With r2SCAN on HSE06 geometries, we obtain for a H–Au defect pair (H_{i}–Au_{Si}) in diamond cubic Si (Fd-3m, No. 227) (charge -1, spin 1/2, about C1 symmetry, nucleus: Si with 3 Si at 2.32 to 2.34 Å, 1 H at 2.40 Å and 1 Au at 2.41 Å, 4.08 Å from the atom with the most spin) a net spin on the atom (in its Voronoi cell) of -0.002 electrons.

Calculations on the band of the torsion of OH bonded to Ga (the higher in wavenumber of 2 such; 2 modes per cell) on hydroxylated (010)-oriented β-Ga2O3 surface with 5.8 × 10¹⁴ terminal and 5.8 × 10¹⁴ bridging OH per cm² (computational cell 1.4 nm² in area) with DFT-PBEsol (remark: such values missed their lab check in r2SCAN+rVV10) yield a harmonic wavenumber (intensity-weighted mean) of 789 cm-1.

With hybrid DFT (HSE06), we obtain for a P–As defect pair (P_{Si}–As_{Si}) in quartz (SiO2) (P3221, No. 154) (charge -1, spin 1/2, about C1 symmetry, nucleus: O with 2 Si at 1.61 to 1.64 Å, 3.19 Å from the atom with the most spin) (remark: this charge is never the stable one) an isotropic ¹⁷O hyperfine coupling a of -9.56 MHz, an axial ¹⁷O hyperfine coupling b (A∥ = a + 2b) of -3.53 MHz, a quadrupole coupling eQVzz/h of ¹⁷O of -5.42 MHz, a field-gradient asymmetry η of 0.35, a net spin on the atom (in its Voronoi cell) of 0.038 electrons and a net s spin on the atom (in its PAW sphere) of 0.001 electrons.

With r2SCAN with HSE06 band edges, we obtain for a Ga-for-Pb substitution in TiZrPb2O6 (R3m, No. 160) (substitutional site 3a, coordination number 9 with O ligands, mean bond length at the site 2.77 Å) (remark: the host's gap is unsure; this method missed its lab check) a transition level above valence band (+1/-1) of 2.29 eV and a transition level below conduction band (+1/-1) of 1.59 eV.

With r2SCAN on r2SCAN+rVV10 geometries, we obtain for a freestanding (011)-oriented nonpolar Pbcn Hf0.5Zr0.5O2 thin film with a thickness of 3 cation layers (indexed with a = 4.9 Å, b = 5.7 Å, c = 5.2 Å, alternating Hf/Zr layers, no adsorbates) (remark: not checked against measurements; it may have no barrier to the lower form; only metastable) a surface energy (mean of both faces) of 1.87 J/m², an energy relative to the bulk monoclinic (P21/c) phase of 1590.0 meV per cation and a magnitude of the difference between its faces' vacuum levels of 0.44 eV.

With LAK on r2SCAN geometries, we obtain for a Zn atom (bonded to 4 O at 1.97 to 2.02 Å) in amorphous InGaZnO4 of low density (4.75 g/cm³) (defect-free, quenched sample 3) (remark: such values missed their lab check; a learned potential made the glass) a quadrupole coupling C_Q of ⁶⁷Zn of 11.1 MHz.

Calculations on the gas-phase reaction MoCp(CO)2(NO) → Mo(CO)2(NO) + Cp with a collision-limit estimate on ωB97M-V//PBE0-D3(BJ) (remark: not checked against measurements; unsure, as CCSD(T) disagrees) yield a log10 of an upper bound on the high-pressure rate constant in s⁻¹ (200 °C) of -34.3, a log10 of an upper bound on the high-pressure rate constant in s⁻¹ (300 °C) of -24.7 and a log10 of an upper bound on the high-pressure rate constant in s⁻¹ (400 °C) of -17.9.

With PBE0-D3(BJ)//ωB97X-D3(BJ), we obtain for the gas-phase ligand exchange MoO2Br2 + AlH3 → MoH(O)2Br + AlH2Br (remark: not checked against measurements; the saddle lies below the separated products) an activation enthalpy at 298 K (from separated reactants, singlet path) of -74.1 kJ/mol.

Calculations on magnesium-doped tetragonal Hf0.5Zr0.5O2 (space group P42/nmc) with Mg on 3.12% of its cation sites and compensating vacancies on 1.56% of its O sites (polar-phase (001) in-plane lattice, ε∥ = -3%, this phase in its lowest-energy epitaxial orientation, single quasirandom Zr16Hf15MgO63 supercell) with r2SCAN+rVV10 yield a mean Born effective charge of Mg of 2.30 e, a mean Born effective charge of Hf of 5.27 e, a mean Born effective charge of Zr of 5.39 e and a mean Born effective charge of O of -2.66 e.

With DFT-PBEsol, we obtain for interstitial F at the Σ3 (112)[1-10] symmetric tilt grain boundary in fluorite CoSi2 (one solute atom per 1.04 nm²) (remark: not checked against measurements) a segregation energy from an interstitial site in bulk CoSi2 (negative if bound) (most stable site) of -2.67 eV.

Calculations on an In atom (bonded to 5 O; to 6 O without the defect; 2.22 Å from the defect) at an O vacancy (charge 0; the missing O was bonded to 3 In; nearest metals In at 1.3 Å, In at 2.2 Å, In at 3.0 Å, Zn at 3.3 Å and In at 3.3 Å) in In-Ga-Zn oxide (amorphous, 5:1:6 metal atomic ratio) with LAK on r2SCAN geometries (remark: such values missed their lab check, which had only other elements; a learned potential made the glass; includes a lasting rearrangement of the glass) yield a quadrupole coupling C_Q of ¹¹⁵In of -203 MHz.

Calculations on In/F co-doped SrTiO3 perovskite (1 In replacing Ti and 1 F replacing O per 8 f.u.) (most favorable arrangement found, P1 symmetry, no external stress) with DD-PBE0 on r2SCAN+rVV10 geometries (remark: not checked against measurements) yield a calculated band gap of 3.73 eV.

With BEEF-vdW on rescaled rev-vdW-DF2 geometries, we obtain for C in place of one N atom in the top plane of the N-terminated ε-TaN(10-11) surface (remark: the same calculation in rev-vdW-DF2 missed its lab check on pure metals) a substitution energy (C taken from gaseous CH4 minus 2 H2, N returned to gaseous NH3 minus 3/2 H2) of 2.65 eV.

Calculations on Al(CH3)F2 adsorbed on Al/Co-terminated CoAl(110) with RPBE//rev-vdW-DF2 (remark: the same calculation in rev-vdW-DF2 missed its lab check; some starts fell apart, so it may be short-lived) yield an adsorption energy (negative if bound) of -0.95 eV and a formation energy (against Al(s), CH4(g), HF(g) and H2(g)) of -2.83 eV.

With ωB97M-V//ωB97X-D3(BJ), we obtain for the dissociation of WI6 into WI5 and I in the gas phase (remark: not checked against measurements; far from the other functionals; the neutral has a lower form) a bond dissociation energy at 0 K of 0.19 eV.

Calculations on an adsorbed molybdenum cluster of 2 atoms on the clean W-terminated WC(0001) surface (lowest-energy geometry found, no chemical reaction with the support) with RPBE (remark: the same calculation in r2SCAN+rVV10 missed its lab check) yield a binding energy per atom against isolated adatoms (positive if bound) of 0.12 eV, an energy to detach one atom as an isolated adatom of 0.23 eV, an energy per atom relative to the bulk metal of 1.16 eV and a binding energy per atom against free atoms (positive if bound) of 4.49 eV.

With r2SCAN ΔSCF on r2SCAN+rVV10 geometries, we obtain for a surface Ti atom (bonded to 5 O, and to O of the adsorbate; 0.5 Å below the adsorbate-free surface's top heavy atom) beside the adsorbed product of the step MoO2Cl* → MoO2* + Cl* (earlier: MoO2Cl2 dissociates at its bond to Cl) on pristine (101) facet of anatase TiO2 (θ = 0.86 nm⁻²) (remark: its lab check passed, but had no case like this; its calibration, in a metal, may not carry over; the product may have lower forms; less sure for a transition metal in a compound) a core-level Ti 2p3/2 binding energy (from the vacuum level of the adsorbate-free surface, calibrated to one measured line) of 463.33 eV.

Calculations on substitutional Y on the Se site in freestanding 2H-MoSe2 monolayer with hybrid DFT (HSE06) (remark: such values missed their lab check) yield a transition level above valence band (+1/0) of 0.50 eV, a transition level below conduction band (+1/0) of 1.47 eV, a transition level relative to the vacuum level (+1/0) of -5.22 eV, a transition level above valence band (0/-1) of 1.44 eV, a transition level below conduction band (0/-1) of 0.54 eV and a transition level relative to the vacuum level (0/-1) of -4.28 eV.

With transition-state theory with Eckart tunneling on PBE0-D3(BJ)//ωB97X-D3(BJ), we obtain for the gas-phase reaction H2O + Si(OH)3(Si(OH)3) → SiH(OH)3 + Si(OH)4 (second reactant: a molecular model of an oxygen vacancy, which is an Si-Si bond; surface modeled: silica) (remark: not checked against measurements) a log10 of the rate constant in cm³ molecule⁻¹ s⁻¹ (100 °C, high-pressure limit) of -31.4, a log10 of the rate constant in cm³ molecule⁻¹ s⁻¹ (200 °C, high-pressure limit) of -27.8, a log10 of the rate constant in cm³ molecule⁻¹ s⁻¹ (300 °C, high-pressure limit) of -25.4 and a log10 of the rate constant in cm³ molecule⁻¹ s⁻¹ (400 °C, high-pressure limit) of -23.7.

With PBEsol ΔSCF on r2SCAN+rVV10 geometries, we obtain for a C atom (in C5MoO5; bonded to O and Mo; one of 3 alike) of the adsorbed product of the step Mo(CO)6 → Mo(CO)5* + CO* on clean Cu(111) surface (θ = 1.14 nm⁻²) (remark: its lab check passed, but had no case like this; the product may have lower forms) a core-level C 1s binding energy (from the Fermi level, calibrated to one measured line) of 286.07 eV.

Calculations on Al on the Pt site in AlPt (P213, No. 198) with r2SCAN + dilute-defect thermodynamics (remark: not checked against measurements) yield an effective (Arrhenius) formation energy at 300 °C (stoichiometric crystal) of 2.43 eV, an effective (Arrhenius) formation energy at 300 °C (0.2 at.% excess Al) of 0.00 eV and an effective (Arrhenius) formation energy at 300 °C (0.2 at.% excess Pt) of 3.98 eV.

With r2SCAN+rVV10//rev-vdW-DF2, we obtain for Me-amd adsorbed on Rh(111) (Me-amd: N,N'-dimethylacetamidinate) (remark: the same calculation in rev-vdW-DF2 missed its lab check; the slab's lower magnetic state isn't used) a formation energy (against CH4(g), NH3(g) and H2(g)) of 3.30 eV.

With HSE06-D3(BJ)//r2SCAN+rVV10, we obtain for tetrakis(dimethylamido)molybdenum adsorbed on a full inhibitor layer of (dimethylamino)trimethylsilane (bound by SiMe3(NMe2) + H* → SiC3H9* + C2H7N; 2.7 per nm²) on a-Al2O3 with a surface OH coverage of 7.2 per nm² (1.11 nm² of surface per supercell) (remark: not checked against measurements; one patch of a glass that a learned potential made; the slab has a lower form) a molecular adsorption energy (negative if bound) of -0.75 eV.

Calculations on N on O's site in amorphous In-Ga oxide (In:Ga = 1:1) (at an O site originally bonded to Ga at 1.81 Å, In at 2.05 Å, In at 2.21 Å) with DFT (r2SCAN) (remark: a learned potential made the glass; not checked against measurements, and a related check on crystals missed; a single hole may be bound too weakly; one site in one model) yield a transition level below conduction band (+1/0) of 0.61 eV, a transition level below conduction band (0/-1) of 0.61 eV, a transition level above valence band (+1/0) of 0.95 eV and a transition level above valence band (0/-1) of 0.96 eV.